Simulation summary

1. Ba2TiOF6 (No. 9), point defect Br_{F} (site 2 of 6), 1 out of 24: DD-RSH-CAM calculated max. energy gap near E_F 7.206 eV, calculated E_LUMO − E_HOMO 7.206 eV
2. PuOBr (P4/nmm), (100) surface, 8.1 Å film: HSEsol ionization potential 4.88 eV
3. Cu2O3 (Fdd2), (110) surface, 7.5 Å film: PBEsol work function φ 5.48 eV
4. chalcopyrite AgAlS2, point defect Pt_{Al}, 1 out of 10: r2SCAN ΔE_sub 4.53 eV
5. Ta6RhPt5(001) surface (No. 71), 17.8 Å thin film: optB86b-vdW (remark: doubtful: it includes the strain energy of another functional's geometry) surface energy 2.90 J/m^2
6. alpha-As2Te3, point defect Nb_{As} (3-fold site), 1 out of 12: HSE06+D3(BJ) (remark: doubtful: the moment doesn't fit the electron count, so bands are partly filled on this k-mesh) calculated E_LUMO − E_HOMO 0.000 eV, total spin magnetic moment of the cell 1.25 Bohr magnetons, maximum site-projected spin moment 0.823 Bohr magnetons
7. Ba4ScNb3O12 (Im-3m), neutral Ba vacancy, 40-atom cell: r2SCAN average DOS within approximately ±0.4 eV of the Fermi level 0.214 states/eV per atom
8. HgGa2Se2, (010) film, about 9 Å thick ({11-20} on the underlying hexagonal axes), with Te for the outermost Se: WC ionization potential 4.72 eV
9. La2ScAlO6 (No. 146), neutral point defect Al_{i}, 30 atoms per supercell, pure elements as reference: PBEsol E_f 2.18 eV
10. Ge2BiInTe5 (No. 156), point defect Pb_{In}, 1 out of 4: LDA average DOS within approximately ±0.4 eV of the Fermi level 0.285 states/eV per atom
11. Ta2Ni3 (P4/nmm): PET-OMat-S (machine-learned potential) cell volume per atom 13.7 Å3/atom
12. Mg3ZnPt6Si2 (No. 160): r2SCAN average DOS within approximately ±0.4 eV of the Fermi level 0.241 states/eV per atom, frequency of the highest optical mode at Γ in the computed cell 478.3 1/cm